Computed values

crystal & space group & system & functional & result & expt. \\
\hline
In4P2AsSb & Cm & - & PET-OMAD-S (machine-learned potential) & Hill-averaged shear modulus G_H 24.94 GPa; Hill Young's modulus E_H 64.89 GPa; Hill-averaged Poisson ratio 0.301; Vickers hardness H_V from an empirical formula 3.765 GPa; polycrystalline longitudinal elastic wave velocity v_l 4.070 km s⁻¹; v_t (polycrystal) 2.171 km s⁻¹ & - \\
Ga2YN3 & P-3m1, trigonal & - & PET-MAD-S 1.6 (machine-learned potential) & Hill-averaged shear modulus G_H 95.20 GPa; Hill Young's modulus E_H 248.0 GPa; elastic tensor component C11 381.1 GPa; elastic tensor component C12 156.6 GPa; elastic tensor component C13 94.10 GPa; elastic tensor component C33 433.4 GPa & - \\
NiCuCaP2 & I-4m2, tetragonal & - & MACE-MPA-0 (machine-learned potential) & Hill-averaged shear modulus G_H 50.18 GPa; Hill Young's modulus E_H 126.6 GPa; elastic tensor component C11 187.1 GPa; elastic tensor component C12 32.29 GPa; elastic tensor component C13 57.08 GPa; elastic tensor component C33 131.4 GPa & - \\
MgBe3O4 & I-42m, tetragonal & - & r2SCAN+rVV10 & Hill-averaged shear modulus G_H 106.5 GPa; Hill Young's modulus E_H 270.4 GPa; elastic tensor component C11 301.2 GPa; elastic tensor component C12 141.3 GPa; elastic tensor component C13 155.9 GPa & - \\
Ge (germanium) & - & - & Tersoff (force field) & Hill-averaged shear modulus G_H 58.05 GPa; Hill Young's modulus E_H 138.7 GPa; elastic tensor component C11 138.5 GPa; elastic tensor component C12 44.42 GPa; elastic tensor component C44 66.83 GPa; Hill-averaged Poisson ratio 0.195 & shear modulus = 52 GPa (diamond cubic, 300 K, square root of c44(c11-c12)/2 from single-crystal constants), Young's modulus = 133 GPa (single crystal, 298 K, whisker, along its axis), C11 = 128.4 GPa (single crystal, 298 K, adiabatic), C12 = 48.3 GPa (single crystal, 298 K, adiabatic), C44 = 67.1 GPa (diamond structure), Poisson's ratio = 0.278 (cubic) \\
NiPtCoFe & Pmmm, orthorhombic & - & EAM (force field) & Hill-averaged shear modulus G_H 51.76 GPa; Hill Young's modulus E_H 142.1 GPa; Hill-averaged Poisson ratio 0.372; polycrystalline longitudinal elastic wave velocity v_l 4.417 km s⁻¹; v_t (polycrystal) 1.992 km s⁻¹; Debye temperature (elastic) 294.4 K & - \\
W5MoN6 & Imm2 & - & PET-OMAD-S (machine-learned potential) & Hill-averaged shear modulus G_H 115.9 GPa; Hill Young's modulus E_H 313.4 GPa; Hill-averaged Poisson ratio 0.352; polycrystalline longitudinal elastic wave velocity v_l 5.802 km s⁻¹; v_t (polycrystal) 2.769 km s⁻¹; Debye temperature (elastic) 429.4 K & - \\
TiSr2N2F2 & I4/mmm, tetragonal & - & SevenNet-0 (machine-learned potential) & Hill-averaged shear modulus G_H 40.73 GPa; Hill Young's modulus E_H 105.7 GPa; elastic tensor component C11 210.2 GPa; elastic tensor component C12 61.38 GPa; elastic tensor component C13 47.86 GPa; elastic tensor component C33 100.8 GPa & - \\
Ni12FeMn3 & P4/mmm, tetragonal & - & SevenNet-l3i5 (machine-learned potential) & Hill-averaged shear modulus G_H 72.13 GPa; Hill Young's modulus E_H 191.2 GPa; elastic tensor component C11 236.0 GPa; elastic tensor component C12 153.5 GPa; elastic tensor component C13 154.7 GPa; elastic tensor component C33 244.0 GPa & - \\
GaIn2N3 & P-3m1 & on the lattice of AlIn2N3 & PET-OMAD-S (machine-learned potential) & Hill-averaged shear modulus G_H 111.5 GPa; Hill Young's modulus E_H 284.5 GPa; elastic tensor component C11 362.3 GPa; elastic tensor component C12 160.1 GPa; elastic tensor component C13 110.3 GPa; elastic tensor component C33 414.8 GPa & - \\
ordered Si0.5Ge0.5 & Imm2, orthorhombic & - & LDA & Hill-averaged shear modulus G_H 61.46 GPa; Hill Young's modulus E_H 148.8 GPa & - \\
Cd3S2Se & P3m1, trigonal & at 3 gigapascals & Stillinger-Weber (force field) & Hill-averaged shear modulus G_H 39.83 GPa; Hill Young's modulus E_H 99.62 GPa; elastic tensor component C11 122.0 GPa; elastic tensor component C12 40.30 GPa; elastic tensor component C13 36.79 GPa; elastic tensor component C33 127.1 GPa & - \\
ZnCdMg2S4 & R-3m, rhombohedral & - & PBEsol & Hill-averaged shear modulus G_H 43.04 GPa; Hill Young's modulus E_H 110.3 GPa; elastic tensor component C11 142.7 GPa; elastic tensor component C12 56.98 GPa; elastic tensor component C13 52.52 GPa & - \\
In5AlAs2Sb4 & P3m1 & - & PET-OMAD-S (machine-learned potential) & Hill-averaged shear modulus G_H 20.95 GPa; Hill Young's modulus E_H 54.62 GPa; elastic tensor component C11 76.46 GPa; elastic tensor component C12 31.02 GPa; elastic tensor component C13 28.95 GPa; elastic tensor component C33 85.97 GPa & - \\
Rh3Nb & Pm-3m, cubic & - & CHGNet 0.3.0 (machine-learned potential) & Hill-averaged shear modulus G_H 49.66 GPa; Hill Young's modulus E_H 139.3 GPa; elastic tensor component C11 278.1 GPa; elastic tensor component C12 216.8 GPa; elastic tensor component C44 68.65 GPa; Hill-averaged Poisson ratio 0.402 & - \\
ZnO & P42/mnm & - & vdW-DF-cx & Hill-averaged shear modulus G_H 38.20 GPa; Hill Young's modulus E_H 105.0 GPa; energy relative to zinc blende 26.98 meV atom⁻¹; v_t (polycrystal) 2.671 km s⁻¹; Debye temperature (elastic) 385.3 K & ZnO (P63mc): shear modulus = 45.5 GPa (single crystal, 298 K), Young's modulus = 124 GPa (298 K), transverse speed of sound = 2.84 km/s (293 K), Debye temperature = 415 K \\